| compound | system | method | remark | result |
|---|---|---|---|---|
| amorphous InGaZnO4 cooled from the melt at 3 K/ps | H atom (neighbours Ga at 1.68 Å (which has 2 O), In at 1.94 Å (5 O); nearest O at 2.69 and 2.74 Å) at an O vacancy holding one H (charge 0; as H on metal; the missing O was bonded to 2 In and 1 Ga; nearest metals Ga at 1.7 Å, In at 2.0 Å, In at 2.4 Å, Ga at 3.3 Å and Zn at 3.4 Å) | r²SCAN | a learned potential made the glass; it may ionize in a larger cell; this form is never the stable one in HSE06 | s-channel spin population in the atom's projector augmented-wave sphere 0.012 electrons |
| amorphous In-Ga-Zn-O (In:Ga:Zn = 1:1:2) | In atom (neighbours O at 2.06, 2.12, 2.14 and 2.37 Å; nearest metal Zn at 2.80 Å; 1.93 Å from the defect) with the most spin in its sphere at an O vacancy with one H 3.1 Å away (charge 0; as H on metal; the missing O was bonded to 2 Ga and 1 Zn; the metals nearest to the vacant site are In at 1.9 Å, Zn at 2.2 Å, Ga at 2.7 Å, In at 3.0 Å and Ga at 3.1 Å) | r²SCAN | a learned potential made the glass; it may ionize in a larger cell; this form is never the stable one in HSE06 | s-channel spin population in the atom's projector augmented-wave sphere 0.126 electrons; p-electron spin moment of the atom within its PAW sphere 0.073 electrons; d-orbital spin population in the atom's PAW sphere 0.007 electrons |